We ran r2SCAN on BOs2 [P63/mmc, No. 194] (spin polarization neglected) and found that its shear modulus is 212 GPa and its Young's modulus is 538 GPa.
When F5K2PdRb [P4/mbm, No. 127] is calculated with r2SCAN, the shear modulus is 15 GPa and the Young's modulus is 39 GPa.
We ran r2SCAN on C11b HfPd2 and found that its shear modulus is 44 GPa and its Young's modulus is 122 GPa.
We ran r2SCAN+U on α-titanium(II) oxide (spin polarization neglected) and found that its shear modulus is 120 GPa and its Young's modulus is 303 GPa.
We ran PBE on Ga7GeZr2 [Imm2, No. 44] (spin polarization neglected) and found that its shear modulus is 42 GPa and its Young's modulus is 109 GPa.
When N5Ta4V [P-6m2, No. 187] is calculated with r2SCAN, the shear modulus is 254 GPa and the Young's modulus is 615 GPa.
We ran r2SCAN+rVV10 on BBaClO2 [P21, No. 4] and found that its shear modulus is 22 GPa and its Young's modulus is 57 GPa.
When RhSb3V2 [R-3c, No. 167] is calculated with r2SCAN, the shear modulus is 37 GPa and the Young's modulus is 98 GPa.